Calculated properties

Q: What does r²SCAN+U give for a neutral P vacancy in CoTi2O2(PO4)2 (P21/c) (P-rich)?
A: The unrelaxed formation energy is 16.58 eV and the change of net moment is 1 μB.

Task: estimate the r²SCAN+rVV10 result for the (110) surface of Cu2HgSiTe2Se2 (C2) (ending in half a plane of Hg over Se, from the bulk band edges).
Answer: ionization potential 4.59 eV

Q: What does r²SCAN+rVV10 give for monoclinic Sc₂OCl₂ (C2/m, #12)?
A: The exfoliation energy is 14.1 meV/Å², the exfoliation energy is 31 meV/atom, the layer ionisation energy is 4.60 eV and the layer electron affinity is 4.24 eV.

Task: estimate the r²SCAN with HSE06 band edges result for Cl on O's site in AlTaO4 (I41md) (site 8b at 0 0.2 0.25) (remark: further charges may be stable).
Answer: emission width at 300 K (hole capture at charge 0) 0.67 eV

Q: What does DFT (r2SCAN) give for a triclinic K₂H₇P₃O₉(010) slab (P1̄, #2) (outermost layer H, subsurface KH)?
A: The outer atoms move out from slab middle (H) is 0.03 Å.

Task: estimate the DFT (r2SCAN) result for the V_O⁰ defect in triclinic Bi₂O(SO₄)₂ (P1̄, #2) (Wyckoff 2i, x = 0.11, y = 0.89, z = 0.07, oxygen-rich growth).
Answer: unrelaxed formation energy 2.91 eV and change of net moment 0.0 μB

Q: What does hybrid DFT (HSE06) give for the V_O–V_O pair in orthorhombic hafnium dioxide (Pca2₁, #29)?
A: The transition level above valence band (+4/+2) is 3.67 eV, the transition level below conduction band (+4/+2) is 2.41 eV, the transition level above valence band (+2/+1) is 3.73 eV, the transition level below conduction band (+2/+1) is 2.35 eV, the transition level above valence band (+1/0) is 3.93 eV and the transition level below conduction band (+1/0) is 2.16 eV.

Q: What does r²SCAN+rVV10 give for trigonal Mg₂Ga₂Se₅ (P3̄m1, #164)?
A: The layer strain when freed is 0.0 %, the layer spacing in the crystal is 16.00 Å and the shortest contact between layers is 3.96 Å.